formula & symmetry & experimental value & functional & heat of formation [eV atom⁻¹] \\
\hline
PbFeO4B & Pnma & - & HSE06+D3 & -1.88 \\
CdCl2 & R-3m & formation enthalpy = -391.5 kJ/mol (298 K) & r2SCANh & -1.40 \\
Sc2Al & P63/mmc & - & LDA & -0.36 \\
hübnerite (WMnO4) & - & formation enthalpy = -2.2804 eV/atom (298 K, derived using literature thermochemical data, hydrogen reduction equilibrium) & r2SCAN+D4 & -2.35 \\